First-principles data

* monoclinic Ba2 Pt3 (C2/c): BEEF-vdW density of states within about 0.4 eV of the Fermi level 0.378 states/eV per atom
* rhombohedral Hf5 N8 Sc3 (R-3m), neutral antisite scandium on the hafnium sublattice (Sc_Hf) (site 2 of 3), 32 atoms per supercell: HSE06 density of states within about 0.4 eV of the Fermi level 0.201 states/eV per atom
* tetragonal Mo1 Pd6 Zn1 (P4/mmm), neutral molybdenum vacancy defect (Vac_Mo), 32 atoms per supercell: HSE06 density of states within about 0.4 eV of the Fermi level 0.545 states/eV per atom
* Sc3CoRh2Pt6 (C2/m): PBEsol density of states within about 0.4 eV of the Fermi level 0.859 states/eV per atom, spin polarisation near the Fermi level -18.08 %, shear modulus (Hill average) 109.0 GPa, Young's modulus (Hill average) 279.3 GPa, highest zone-centre vibration of the computed cell 269.0 cm⁻¹, largest spin moment on one atom 1.480 μB
* cubic Au1 In1 Ni4 (F-43m): PBEsol+SOC (remark: not the ground state; doubtful) density of states within about 0.4 eV of the Fermi level 1.075 states/eV per atom
* triclinic Co2 Cu2 Ni1 Pt3 (P-1): r2SCAN density of states within about 0.4 eV of the Fermi level 0.721 states/eV per atom, spin polarisation near the Fermi level -55.21 %, largest spin moment on one atom 2.089 μB
* Pt4Pd5Ge4 (P-1), neutral Pt vacancy, 26-atom cell: PBEsol density of states within about 0.4 eV of the Fermi level 0.354 states/eV per atom
* rhombohedral Hf1 Pd4 Sc3 (R-3m): AM05 density of states within about 0.4 eV of the Fermi level 0.792 states/eV per atom
* cubic Bi3 Y4 (I-43d), neutral antisite bismuth on the yttrium sublattice (Bi_Y), 28 atoms per supercell: r2SCAN density of states within about 0.4 eV of the Fermi level 0.804 states/eV per atom
* trigonal Nb1 Se7 Te1 W3 (P3m1), selenium-site sulfur (S_Se) (site 4 of 7), 1 out of 21: GFN1-xTB (tight binding) density of states within about 0.4 eV of the Fermi level 0.366 states/eV per atom
* RhPt3Zn4 (P4/mmm): AM05 density of states within about 0.4 eV of the Fermi level 0.260 states/eV per atom
* rhombohedral Co1 Rh3 Ru3 (R3m), ruthenium-site copper (Cu_Ru) (site 3 of 3), 16.7% Cu substitution: PBEsol (remark: doubtful) density of states within about 0.4 eV of the Fermi level 1.169 states/eV per atom, net spin moment of the cell 3.921 μB